Compound, Symmetry, Method, Remark, net magnetic moment μ [μ_B/atom]
Cs1 F9 K2 Mg3, Cmcm, r2SCAN+rVV10, -, 0.00
Ac2 O3, Ia-3, r2SCAN+rVV10, -, 0.00
RbNa2Bi3Te3S3, C2/m, r2SCAN+rVV10, -, 0.00
Sc2NiRu, Fm-3m, r2SCAN, the magnetic order is undecided, 0.04
Cd1 H2 O6 V2, Pnma, r2SCAN+U, -, 0.18
Bi16 Ge2 O49 Si10, P1, HSE06, -, 0.00
Ca3 Os4 Si4, I4/mmm, r2SCAN, -, 0.00
Ba2 Cl2 P1 Rb1, P-3m1, r2SCAN+rVV10, -, 0.00
BaLuCuSe3, Cmcm, r2SCAN, -, 0.00
La1 P1, P63/mmc, HSE06, -, 0.00
O3 Sc1 Tl1, R3c, r2SCAN, -, 0.00
Sc6Ru6Ga17, Fm-3m, r2SCAN, -, 0.00
Bi2 S8 Sr5, C2/m, HSE06+D3, -, 0.00
MgV2O5, Cmcm, r2SCAN+U, -, 0.00
Cl8 In1 Na7, P4/mmm, r2SCAN+rVV10, -, 0.00
As1 C4 Ti5, P63/mmc, r2SCAN, -, 0.00